Computed values

With HSE06 + transition-state theory with r2SCAN prefactors, we obtain for fluorine substituting for oxygen in amorphous InGaZnO$_{4}$ with a low density of 4.75 g/cm³ (average over sites) (remark: a learned potential made the glass; not checked against measurements; a lower hop is often missed; one hop doesn't show how mobile it is) a log10 ν for the lowest-barrier F move to another site, ν in s⁻¹, q = +1, at 100 °C of -8.6, a log10 ν for the lowest-barrier F move to another site, ν in s⁻¹, q = +1, at 250 °C of -2.3 and a log10 ν for the lowest-barrier F move to another site, ν in s⁻¹, q = +1, at 400 °C of 1.2. Calculations on the F_O defect in a-In-Ga-Zn-O with a cation ratio of In:Ga:Zn = 10:1:1 (average over sites) with HISS + transition-state theory with r2SCAN prefactors (remark: a learned potential made the glass; not checked against measurements; a lower hop is often missed; one hop doesn't show how mobile it is) yield a log10 ν for the lowest-barrier F move to another site, ν in s⁻¹, q = +1, at 100 °C of -11.9, a log10 ν for the lowest-barrier F move to another site, ν in s⁻¹, q = +1, at 250 °C of -4.7 and a log10 ν for the lowest-barrier F move to another site, ν in s⁻¹, q = +1, at 400 °C of -0.7.